Calculated properties

compound; symmetry; system; method; remark; result
Sc4Se3N; No. 221; -; DFT-PBEsol; doubtful: the cell and its end members may not have kept one structure; mixing energy relative to ScSe and ScN in the Fm-3m structure 335.2 meV/atom
WMoSi; F-43m; on the lattice of WRuSi; DFT-r2SCAN; without LO-TO splitting; highest Γ-point phonon frequency 313 cm^-1